First-principles data

MoNiN2 (P63/mmc, No. 194); r²SCAN; volume 10.9 Å³/atom
Mg4Co2Pd5Sb4 (P-42m), (101) surface; r²SCAN; surface energy 0.79 J/m2
iron monosilicide (C2/m, No. 12); r²SCAN; largest atomic moment 1.86 μB; magnetisation 0.70 T; size of the spin polarisation at Fermi level 14 %; lead of parallel spins over the best other order 13 meV per magnetic atom; vs measured: FeSi (phase not stated): saturation moment per atom = 0.1 μB (5 K, disordered alloy, per Fe atom, magnetisation measurements)
NiCr3O6 (R-3); r2SCAN+U; formation energy -2.03 eV/atom
AgMnAs (P4/nmm, No. 129); r²SCAN; largest atomic moment 3.75 μB; magnetisation 0.00 T; size of the spin polarisation at Fermi level 0.00 %; lead of parallel spins over the best other order -272.6 meV per magnetic atom
PdKSb2 (R3m, No. 160); r2SCAN+rVV10; net magnetic moment 0.00 μB/atom
SnRhLi (10-10) surface (P63/mmc, No. 194); r²SCAN; work function 2.95 eV
MgPNS2 (I41/a, No. 88); r2SCAN+rVV10; volume 19.0 Å³/atom
TiMg2 (P-3m1, No. 164), double counting: fixed, bands: r2scan, kelvin: 600; r2SCAN+DMFT at 600 K with a fixed double counting; magnetic ions' share of the states at the poorer edge of the gap by DMFT, taken as 0 if there is no gap or a wide band sets it 0.00 %
Ga2Zn2MnP4 (P-421m, No. 113); r2SCAN+rVV10; volume 18.7 Å³/atom
GaBeCuSe3 (Cm, No. 8); r²SCAN; shear modulus 38 GPa; Young's modulus 97 GPa
potassium metaphosphate (Pbcm, No. 57); r2SCAN+rVV10; formation energy -2.47 eV/atom; vs measured: KPO3 (monoclinic, P21/c): formation enthalpy = -1246 kJ/mol, or -2.583 eV/atom
Al2MgTeSe3 (R3m, No. 160); HSE06; calculated band gap 1.98 eV
In5C3 (P2, No. 3); r²SCAN; net magnetic moment 0.00 μB/atom
AuBaP (P63/mmc, No. 194); HSEsol; formation energy -1.00 eV/atom
MgCrC2O6 (P21/c, No. 14); r2SCAN+U+rVV10; largest atomic moment 3.13 μB; magnetisation 0.00 T; lead of parallel spins over the best other order -8 meV per magnetic atom